r2SCAN meta-GGA run on amorphous In-Ga-Zn oxide (In:Ga:Zn = 1:1:2), O atom (bonded to 1 In, 1 Ga and 2 Zn; 2.84 Å from the defect) at interstitial H (charge -1; as H on metal; nearest metals Zn at 1.7 Å, In at 1.9 Å, Zn at 2.3 Å, Zn at 2.9 Å and Ga at 3.1 Å) (remark: such values missed their lab check; a learned potential made the glass; usually not the lowest form at this charge; includes a lasting rearrangement of the glass) finished: ¹⁷O quadrupole coupling constant (C_Q) = 2.74 MHz, EFG asymmetry parameter η = 0.10